Computed values

transition-state theory on rev-vdW-DF2//r2SCAN+rVV10 (no better than guessing on published processes) run on bare W(110) versus amorphous SiO2 with 4.1 OH per nm², initial uptake of tetrakis(ethylmethylamido)hafnium after the inhibitor butanal (100 Pa; a layer with a one-molecule gap in each cell wherever it stays), precursor at 10 Pa (remark: this method missed its lab check on sticking probabilities; first steps on ideal surfaces, not a film's selectivity; one patch of a glass that a learned potential made; the slab has a lower form; this approach missed its lab check on selectivity; uptake on SiO2 may be too high; uptake on W(110) may be too high) finished: log10 of the relative uptake rate on W(110) versus SiO2 at 150 °C = -8.7, log10 of the relative uptake rate on W(110) versus SiO2 at 250 °C = -9.2, log10 of the relative uptake rate on W(110) versus SiO2 at 350 °C = -9.5